Simulation summary

When a free-standing (100) film of 12 cation layers cut from tetragonal (P42/nmc) Hf0.5Zr0.5O2 (indexed on a 3.6 × 3.6 × 5.2 Å cell, Hf and Zr in alternate planes, bare) is calculated with r2SCAN+rVV10 (remark: not checked against measurements; it may have no barrier to the lower form; only metastable), the spacing between cation layers 7 and 8 (counted from the face with the higher vacuum level) is 1.618 Å, the spacing between cation layers 8 and 9 (counted from the face with the higher vacuum level) is 2.084 Å, the spacing between cation layers 9 and 10 (counted from the face with the higher vacuum level) is 1.442 Å, the spacing between cation layers 10 and 11 (counted from the face with the higher vacuum level) is 2.396 Å and the spacing between cation layers 11 and 12 (counted from the face with the higher vacuum level) is 1.195 Å.
When a lone Mo adatom on an Ag-doped Mo(110) surface (1/4 of top-layer sites substituted) is calculated with PBEsol (remark: the same calculation in r2SCAN+rVV10 missed its lab check on metal adatoms; the added element's arrangement is assumed), the adsorption energy from the free atom (negative if bound) is -5.947 eV.
When the reaction Al(CH3CH(CH2)CH3)2Cl* → Al(CH3CH(CH2)CH3)Cl* + CH3CH(CH2)CH3* on Al-terminated θ-CuAl2(001) is calculated with harmonic transition-state theory on optB88-vdW//rev-vdW-DF2 (remark: the same calculation in rev-vdW-DF2 missed its lab check on barriers), the log10 of the forward rate constant in s⁻¹ (200 °C) is 6.1, the log10 of the forward rate constant in s⁻¹ (300 °C) is 7.2, the log10 of the forward rate constant in s⁻¹ (400 °C) is 8.0, the log10 of the backward rate constant in s⁻¹ (300 °C, per site at unit coverages) is 5.8 and the log10 of the reaction probability per collision from the gas (300 °C) is 0.0.
When an O atom (bonded to 1 In, 1 Ga and 2 Zn; 2.46 Å from the defect) at interstitial H (charge -1; as H on metal; nearest metals Ga at 1.6 Å, Zn at 2.0 Å, In at 2.7 Å, Zn at 3.0 Å and Zn at 3.3 Å) in amorphous In-Ga-Zn-O (In:Ga:Zn = 4:2:3) is calculated with r2SCAN (remark: such values missed their lab check; a learned potential made the glass; usually not the lowest form at this charge), the quadrupole coupling C_Q of ¹⁷O is -2.52 MHz and the field-gradient asymmetry η is 0.82.
We ran rev-vdW-DF2//PBE0-D3(BJ) on the gas-phase reaction CH2F2 → CHF2 + H (remark: not checked against measurements) and found that its reaction enthalpy at 298 K is 414.1 kJ/mol.
We ran ωB97M-V//ωB97X-D3(BJ) on gaseous MoO2S (name: dioxosulfidomolybdenum) and found that its Mo 4d share of the extra electron's orbital in the relaxed anion is 62 %, its Mo 5s share of the extra electron's orbital in the relaxed anion is 19 %, its O 2p share of the extra electron's orbital in the relaxed anion is 14 % and its root-mean-square radius of the extra electron's orbital in the relaxed anion is 1.5 Å.
We ran HSE06 on r2SCAN geometries on a single Ga impurity atom in fluorosilicate glass (FSG) (SiOF) with 7% F (charge +2, Fermi level at mid-gap, mean over cells' lowest sites) (remark: not checked against measurements; the glass is a bond-switching model) and found that its solution energy (against a free Ga atom) is 1.30 eV.
We ran LAK on r2SCAN geometries on an H atom (neighbours Zn at 2.05 Å (which has 3 O); nearest O at 2.64 and 2.89 Å; H at 0.764 Å) at an O vacancy holding two H (charge +1; as H2; the missing O was bonded to 2 Ga and 2 Zn; nearest metals Ga at 1.9 Å, Zn at 2.4 Å, Zn at 3.0 Å, Zn at 3.0 Å and Ga at 3.1 Å) in amorphous gallium zinc oxide with an atomic Ga:Zn ratio of 1:1 (remark: a learned potential made the glass; this form is never the stable one in HSE06) and found that its net s spin on the atom (in its PAW sphere) is -0.003 electrons.
When an O atom (neighbours Zn at 1.96 Å (which has 4 O), Zn at 1.98 Å (4 O), In at 2.05 Å (4 O); 2.93 Å from the defect) at an O vacancy (charge +2; the missing O was bonded to 1 In and 2 Zn; nearest metals Zn at 1.9 Å, Zn at 2.3 Å, In at 2.4 Å, Zn at 3.3 Å and In at 3.3 Å) in a-InGaZnO$_4$ (cooling rate 270 K/ps) (1 eV broadening, energy scale calibrated to ZnO's measured peak) is calculated with r2SCAN with half a core hole (remark: not checked against measurements; a learned potential made the glass), the peak cross-section of the O K-edge absorption (1st of 4 peaks) is 0.88 Mb, the peak cross-section of the O K-edge absorption (2nd of 4 peaks) is 0.79 Mb, the peak cross-section of the O K-edge absorption (3rd of 4 peaks) is 0.65 Mb and the peak cross-section of the O K-edge absorption (4th of 4 peaks) is 0.59 Mb.
When the first transition state in SiO$_2$ etching by aqueous HF with H$_3$O⁺, modeled as Si-O bond breaking in the Si(OSiH$_3$)$_2$(OH)-OSiH$_3$ cluster (3 further explicit waters, etchant at 1 mol/L, its parts already together, associative path; at this point: Si-F forms and H transfer) is calculated with ωB97M-V/SMD//B3LYP-D4, the Si-O Wiberg bond order (bond to the leaving group) is 0.71, the intrinsic atomic orbital charge on the central Si is 1.90 e, the intrinsic atomic orbital charge on the leaving O is -1.01 e and the Si-F Wiberg bond order (forming bond) is 0.26.
We ran r2SCAN+rVV10 on layered hexagonal phase of Al$_{0.67}$Sc$_{0.33}$N with silicon on 18.8% of the cation sites and a compensating cation-vacancy concentration of 6.25% of those sites, constrained to stay flat (stress-free, one quasi-random Al20Sc16Si9N48 cell) (remark: the same calculation in HSE06 missed its lab check) and found that its computed band gap (counting any defect levels) is 1.7 eV.
When O-site F in alpha-Al$_2$O$_3$ (R$\bar{3}$c, #167) (with the pure elements as reservoirs) is calculated with r2SCAN with HSE06 band edges (remark: not checked against measurements), the formation energy with Fermi level in mid gap is 0.54 eV and the most stable charge with Fermi level in mid gap is 1 e.